Calculated properties

| formula | space group | theory | energy of formation [eV/atom] |
|---|---|---|---|
| ordered Cd0.5Zn0.5Se | #8 | r2SCAN | -0.79 |
| CoCuAl | #129 | PBEsol | -0.24 |
| HfPtCu2 | P4/mmm | BEEF-vdW | -0.32 |
| Cs2CdSnCl6 | #225 | PBEsol+D3 | -1.65 |